formula	system	theory	remark	net Rh loading per cycle at T = 200 °C [atoms/nm²]
thermal ALD of Rh on Rh(111) using RhH(PF3)4 and O3	doses: 10 Pa for 2 s then 100 Pa for 10 s, with 5 s purges	a mean-field microkinetic model on r2SCAN+rVV10//rev-vdW-DF2 (worse than guessing on published processes)	this model missed its lab check; the slab's lower magnetic state isn't used; no growth of Rh, with solid RhO2 favoured; that may be false, as this functional puts deposition too far uphill; the precursor alone deposits more if its residues can form a compound; a gap in growth may be false, as a full layer can jam in the model	0.00